Pb3SnSe3Te [Amm2] (-3% biaxial strain in the (001) plane, other dimensions held) was studied in PBEsol, where its reflectance at 589 nm equals 65.04 %, its refractive index at 589 nm equals 5.403, its k (589 nm) equals 4.564, its refractive index at 193 nm equals 1.215 and its k (193 nm) equals 1.512. Within r2SCAN, PdNi2Cu2In [P3m1] is found to have a reflectance at 589 nm of 60.61 %, a refractive index at 589 nm of 2.271, a k (589 nm) of 3.517, a refractive index at 193 nm of 1.397 and a k (193 nm) of 1.727. Within mBEEF, ordered Sn0.5Si0.5C3 [Amm2] (-2% uniaxial strain along [010]) (remark: doubtful: the k-mesh, or the interpolation on it, may be too coarse) is found to have a reflectance at 589 nm of 14.62 %, a refractive index at 589 nm of 1.696 and a k (589 nm) of 0.823. Within r2SCAN, Co4Pt5Ni [P4/mmm] (at 1.5 GPa) is found to have a reflectance at 589 nm of 66.16 %, a refractive index at 589 nm of 3.085, a k (589 nm) of 4.447, a refractive index at 193 nm of 1.195 and a k (193 nm) of 1.632. Within r2SCAN, Y2Zn17 [R-3m] (+2.4% biaxial strain in the (0001) plane) is found to have a reflectance at 589 nm of 63.32 %, a refractive index at 193 nm of 0.437 and a k (193 nm) of 2.108. LiCoN [Pmn21] (+4.5% biaxial strain in the (010) plane) was studied in r2SCAN, where its reflectance at 589 nm equals 58.18 %, its refractive index at 589 nm equals 3.009, its k (589 nm) equals 3.565, its refractive index at 193 nm equals 1.623 and its k (193 nm) equals 1.629. Within PBEsol, CoNiGa2 [Pm] is found to have a reflectance at 589 nm of 41.92 %, a refractive index at 589 nm of 2.900, a k (589 nm) of 2.182, a refractive index at 193 nm of 1.506 and a k (193 nm) of 2.649. Measurements on GeO (amorphous) find a refractive index of 1.78. GeO [Pmma] was studied in r2SCAN+D3(BJ), where its reflectance at 589 nm equals 15.09 %, its refractive index at 589 nm equals 1.889, its k (589 nm) equals 0.743, its refractive index at 193 nm equals 2.200 and its k (193 nm) equals 1.205. Within r2SCAN, NbInF3 [Pm-3m] (on the lattice of VInF3) (remark: doubtful: a missing or small moment may come from starting with too little spin, or none) is found to have a reflectance at 589 nm of 58.31 %, a refractive index at 589 nm of 0.536, a k (589 nm) of 1.668, a refractive index at 193 nm of 1.153 and a k (193 nm) of 0.606. Within TASK, Hg3GeS2Se2 [Cmmm] is found to have a reflectance at 589 nm of 36.65 %, a refractive index at 589 nm of 3.124, a k (589 nm) of 1.648, a refractive index at 193 nm of 1.129 and a k (193 nm) of 1.684. Within r2SCAN, Cd2Cu2PAs [P-6m2] is found to have a reflectance at 589 nm of 46.24 %, a refractive index at 589 nm of 3.318, a k (589 nm) of 2.458, a refractive index at 193 nm of 1.103 and a k (193 nm) of 2.162. Within rev-vdW-DF2, ordered Ta2Se0.25S0.75 [I4mm] (at 3 GPa) is found to have a reflectance at 589 nm of 52.46 %, a refractive index at 589 nm of 3.034, a k (589 nm) of 3.042, a refractive index at 193 nm of 1.933 and a k (193 nm) of 2.637. Within LAK, HfTiP [P-62m] (+1% uniaxial strain along [11-20]) is found to have a reflectance at 589 nm of 61.05 %, a refractive index at 589 nm of 2.994, a k (589 nm) of 3.846, a refractive index at 193 nm of 2.318 and a k (193 nm) of 1.945. Measurements on unstrained TiSe2 (P-3m1) find a refractive index of 5.92. Within rev-vdW-DF2, 1T-TiSe2 [P-3m1] (-1.5% uniaxial strain along [1-100]) is found to have a reflectance at 589 nm of 29.75 %, a refractive index at 589 nm of 2.377, a k (589 nm) of 1.459, a refractive index at 193 nm of 1.039 and a k (193 nm) of 1.546. Within r2SCAN, MnP-type RuP (at 12 GPa) is found to have a reflectance at 589 nm of 45.40 %, a refractive index at 589 nm of 4.106, a k (589 nm) of 2.002, a refractive index at 193 nm of 2.754 and a k (193 nm) of 2.458. Within r2SCAN, In2TiF6 [C2/m] is found to have a reflectance at 589 nm of 14.63 %, a refractive index at 589 nm of 2.179, a k (589 nm) of 0.323, a refractive index at 193 nm of 1.488 and a k (193 nm) of 1.535.